Computed values

gas-phase reaction Zr(tBu)(NMe2)3 → ZrH(NMe2)3 + Me2C=CH2 by transition-state theory on r2SCAN-D4//PBE0-D3(BJ) (remark: not checked against measurements) → log10 k∞ (s⁻¹) at 200 °C -0.3, log10 k∞ (s⁻¹) at 300 °C 2.1, log10 k∞ (s⁻¹) at 400 °C 3.8
the gas-phase reaction SiMe3(nBu) → SiHMe3 + C4H8, C4H8: 1-butene by transition-state theory on ωB97M(2)//PBE0-D3(BJ) (remark: not checked against measurements) → log10 k∞ (s⁻¹) at 200 °C -27.0, log10 k∞ (s⁻¹) at 300 °C -19.9, log10 k∞ (s⁻¹) at 400 °C -14.9
the gas-phase reaction GaMe2(OMe) → GaHMe2 + HCHO by transition-state theory on r2SCAN-D4//PBE0-D3(BJ) (remark: not checked against measurements; the saddle lies below the separated products) → log10 k∞ (s⁻¹) at 200 °C -2.8, log10 k∞ (s⁻¹) at 300 °C 0.0, log10 k∞ (s⁻¹) at 400 °C 1.9
gas-phase reaction SnMe3(O2CH) → SnHMe3 + CO2 by transition-state theory on PBE0-D3(BJ) (remark: not checked against measurements) → log10 k∞ (s⁻¹) at 200 °C -4.0, log10 k∞ (s⁻¹) at 300 °C -1.0, log10 k∞ (s⁻¹) at 400 °C 1.1
gas-phase reaction SnCl3(NiPr2) → SnHCl3 + iPrN=CMe2 by transition-state theory on ωB97M-V//PBE0-D3(BJ) (remark: not checked against measurements) → log10 k∞ (s⁻¹) at 200 °C -10.3, log10 k∞ (s⁻¹) at 300 °C -6.2, log10 k∞ (s⁻¹) at 400 °C -3.3
gas-phase reaction ZnMe(OEt) → ZnHMe + MeCHO by transition-state theory on r2SCAN-D4//PBE0-D3(BJ) (remark: not checked against measurements) → log10 k∞ (s⁻¹) at 200 °C -1.4, log10 k∞ (s⁻¹) at 300 °C 1.2, log10 k∞ (s⁻¹) at 400 °C 3.1
the gas-phase reaction Ti(NMe2)(OMe)3 → TiH(OMe)3 + MeN=CH2 by transition-state theory on CCSD(T)//PBE0-D3(BJ) (remark: not checked against measurements) → log10 k∞ (s⁻¹) at 200 °C -8.5, log10 k∞ (s⁻¹) at 300 °C -4.7, log10 k∞ (s⁻¹) at 400 °C -2.0
gas-phase reaction Cu(NEtMe) → Cu(NHMe) + C2H4 by transition-state theory on PBE0-D3(BJ) (remark: not checked against measurements) → log10 k∞ (s⁻¹) at 200 °C -10.3, log10 k∞ (s⁻¹) at 300 °C -6.2, log10 k∞ (s⁻¹) at 400 °C -3.3
gas-phase reaction SiCl3(NHEt) → SiCl3(NH2) + C2H4 by transition-state theory on PBE0-D3(BJ) (remark: not checked against measurements) → log10 k∞ (s⁻¹) at 200 °C -20.3, log10 k∞ (s⁻¹) at 300 °C -14.4, log10 k∞ (s⁻¹) at 400 °C -10.2
the gas-phase reaction GeCl3(OiPr) → GeHCl3 + Me2CO by transition-state theory on ωB97M-V//PBE0-D3(BJ) (remark: not checked against measurements) → log10 k∞ (s⁻¹) at 200 °C -14.9, log10 k∞ (s⁻¹) at 300 °C -10.0, log10 k∞ (s⁻¹) at 400 °C -6.5
the gas-phase reaction SnH3(nPr) → SnH4 + propene by transition-state theory on PBE0-D3(BJ) (remark: not checked against measurements) → log10 k∞ (s⁻¹) at 200 °C -22.3, log10 k∞ (s⁻¹) at 300 °C -16.0, log10 k∞ (s⁻¹) at 400 °C -11.6
gas-phase reaction BiH2(NHtBu) → BiH2(NH2) + Me2C=CH2 by transition-state theory on ωB97M(2)//PBE0-D3(BJ) (remark: not checked against measurements) → log10 k∞ (s⁻¹) at 200 °C -15.4, log10 k∞ (s⁻¹) at 300 °C -10.4, log10 k∞ (s⁻¹) at 400 °C -6.8
gas-phase reaction SnCl3(NiPr2) → SnCl3(NHiPr) + propene by transition-state theory on PBE0-D3(BJ) (remark: not checked against measurements) → log10 k∞ (s⁻¹) at 200 °C -15.2, log10 k∞ (s⁻¹) at 300 °C -10.2, log10 k∞ (s⁻¹) at 400 °C -6.7
gas-phase reaction GeMe3(NEtMe) → GeHMe3 + MeN=CHMe by transition-state theory on r2SCAN-D4//PBE0-D3(BJ) (remark: not checked against measurements) → log10 k∞ (s⁻¹) at 200 °C -19.2, log10 k∞ (s⁻¹) at 300 °C -13.5, log10 k∞ (s⁻¹) at 400 °C -9.4
the gas-phase reaction Ta(NEt)(OtBu)3 → Ta(NEt)(OH)(OtBu)2 + Me2C=CH2 by transition-state theory on PBE0-D3(BJ) (remark: not checked against measurements) → log10 k∞ (s⁻¹) at 200 °C -11.8, log10 k∞ (s⁻¹) at 300 °C -7.3, log10 k∞ (s⁻¹) at 400 °C -4.1
gas-phase reaction ZnMe(NHEt) → ZnHMe + HN=CHMe by transition-state theory on PBE0-D3(BJ) (remark: not checked against measurements) → log10 k∞ (s⁻¹) at 200 °C -5.3, log10 k∞ (s⁻¹) at 300 °C -2.0, log10 k∞ (s⁻¹) at 400 °C 0.3
gas-phase reaction AlH2(SH) → AlH + H2S by transition-state theory on ωB97M(2)//PBE0-D3(BJ) (remark: not checked against measurements) → log10 k∞ (s⁻¹) at 200 °C -18.6, log10 k∞ (s⁻¹) at 300 °C -13.0, log10 k∞ (s⁻¹) at 400 °C -9.0
gas-phase reaction As(OtBu)3 → As(OH)(OtBu)2 + Me2C=CH2 by transition-state theory on CCSD(T)//PBE0-D3(BJ) (remark: not checked against measurements) → log10 k∞ (s⁻¹) at 200 °C -11.0, log10 k∞ (s⁻¹) at 300 °C -6.6, log10 k∞ (s⁻¹) at 400 °C -3.5
the gas-phase reaction Be(NEtMe)2 → Be(NHMe)(NEtMe) + C2H4 by transition-state theory on ωB97M(2)//PBE0-D3(BJ) (remark: not checked against measurements) → log10 k∞ (s⁻¹) at 200 °C -19.2, log10 k∞ (s⁻¹) at 300 °C -13.4, log10 k∞ (s⁻¹) at 400 °C -9.3
gas-phase reaction SbH2Cl → SbH + HCl by transition-state theory on ωB97M-V (remark: not checked against measurements; the program warned about an electronic state; the products need a change of spin) → log10 k∞ (s⁻¹) at 200 °C -9.0, log10 k∞ (s⁻¹) at 300 °C -5.0, log10 k∞ (s⁻¹) at 400 °C -2.2
gas-phase reaction Hf(NHMe)(OMe)3 → HfH(OMe)3 + HN=CH2 by transition-state theory on ωB97M(2)//PBE0-D3(BJ) (remark: not checked against measurements; the saddle lies below the separated products) → log10 k∞ (s⁻¹) at 200 °C -7.9, log10 k∞ (s⁻¹) at 300 °C -4.3, log10 k∞ (s⁻¹) at 400 °C -1.8
gas-phase reaction ZrCp(NMe2)3 → ZrCpH(NMe2)2 + MeN=CH2 by transition-state theory on ωB97M-V//PBE0-D3(BJ) (remark: not checked against measurements) → log10 k∞ (s⁻¹) at 200 °C -7.9, log10 k∞ (s⁻¹) at 300 °C -4.2, log10 k∞ (s⁻¹) at 400 °C -1.7
gas-phase reaction Si(NMe2)(OMe)3 → SiH(OMe)3 + MeN=CH2 by transition-state theory on r2SCAN-D4//PBE0-D3(BJ) (remark: not checked against measurements; a structure keeps a stray imaginary mode) → log10 k∞ (s⁻¹) at 200 °C -22.0, log10 k∞ (s⁻¹) at 300 °C -15.9, log10 k∞ (s⁻¹) at 400 °C -11.6
gas-phase reaction SiH3Et → SiH2 + C2H6 by transition-state theory on r2SCAN-D4//PBE0-D3(BJ) (remark: not checked against measurements) → log10 k∞ (s⁻¹) at 200 °C -16.4, log10 k∞ (s⁻¹) at 300 °C -11.1, log10 k∞ (s⁻¹) at 400 °C -7.4
gas-phase reaction Ta(NtBu)(NEt2)3 → Ta(NtBu)H(NEt2)2 + EtN=CHMe by transition-state theory on PBE0-D3(BJ) (remark: not checked against measurements) → log10 k∞ (s⁻¹) at 200 °C -7.1, log10 k∞ (s⁻¹) at 300 °C -3.6, log10 k∞ (s⁻¹) at 400 °C -1.1
gas-phase reaction InH2(NEtMe) → InH2(NHMe) + C2H4 by transition-state theory on ωB97M(2)//PBE0-D3(BJ) (remark: not checked against measurements) → log10 k∞ (s⁻¹) at 200 °C -17.4, log10 k∞ (s⁻¹) at 300 °C -11.9, log10 k∞ (s⁻¹) at 400 °C -8.1
gas-phase reaction SiMe3(OtBu) → SiMe3(OH) + Me2C=CH2 by transition-state theory on CCSD(T)//PBE0-D3(BJ) (remark: not checked against measurements) → log10 k∞ (s⁻¹) at 200 °C -13.4, log10 k∞ (s⁻¹) at 300 °C -8.6, log10 k∞ (s⁻¹) at 400 °C -5.2
gas-phase reaction Ta(nBu)Cl4 → TaHCl4 + C4H8, C4H8: 1-butene by transition-state theory on ωB97M-V//PBE0-D3(BJ) (remark: not checked against measurements; the saddle lies below the separated products) → log10 k∞ (s⁻¹) at 200 °C 3.3, log10 k∞ (s⁻¹) at 300 °C 5.0, log10 k∞ (s⁻¹) at 400 °C 6.2
gas-phase reaction Al(NEt2)3 → AlH(NEt2)2 + EtN=CHMe by transition-state theory on r2SCAN-D4//PBE0-D3(BJ) (remark: not checked against measurements; the saddle lies below the separated products) → log10 k∞ (s⁻¹) at 200 °C -2.5, log10 k∞ (s⁻¹) at 300 °C 0.2, log10 k∞ (s⁻¹) at 400 °C 2.2
the gas-phase reaction SiH2Me2 → SiMe2 + H2 by transition-state theory on PBE0-D3(BJ) (remark: not checked against measurements) → log10 k∞ (s⁻¹) at 200 °C -15.7, log10 k∞ (s⁻¹) at 300 °C -10.6, log10 k∞ (s⁻¹) at 400 °C -7.0
gas-phase reaction SeH(tBu) → SeH2 + Me2C=CH2 by transition-state theory on ωB97M(2)//PBE0-D3(BJ) (remark: not checked against measurements; the program warned about an electronic state) → log10 k∞ (s⁻¹) at 200 °C -12.1, log10 k∞ (s⁻¹) at 300 °C -7.5, log10 k∞ (s⁻¹) at 400 °C -4.3
the gas-phase reaction Si(NEtMe)(OMe)3 → SiH(OMe)3 + MeN=CHMe by transition-state theory on CCSD(T)//PBE0-D3(BJ) (remark: not checked against measurements) → log10 k∞ (s⁻¹) at 200 °C -21.7, log10 k∞ (s⁻¹) at 300 °C -15.6, log10 k∞ (s⁻¹) at 400 °C -11.3